We ran HSE06, corrected for spin-orbit coupling on chalcopyrite cadmium tin arsenide and found that its formation energy is -0.19 eV per atom. In experiments on it, the formation enthalpy is -60.7 kJ/mol. We ran DFT-HSE06 on rhombohedral gallium trifluoride and found that its formation energy is -2.79 eV per atom. Experiment gives it a formation enthalpy of -1163.2 kJ/mol (298 K).